Simulation summary

Within ωB97M-V/SMD//B3LYP-D4 with 12 explicit outer waters, aqueous [Ag(C3H4N2)(OH)] (linear, singlet, ligand bound by 1 ring N, protonated at ring N; ligand, in any protonation state: imidazole) is found to have an intrinsic atomic orbital charge summed over the explicit outer waters of -0.13 e.

Within ωB97M-V/SMD//B3LYP-D4 with 12 explicit outer waters, aqueous [Sr(C2H3O2)(H2O)8]⁺ (capped square antiprismatic, singlet, ligand bound by 1 carboxyl O; ligand, in any protonation state: acetate) is found to have an intrinsic atomic orbital charge summed over the explicit outer waters of 0.35 e.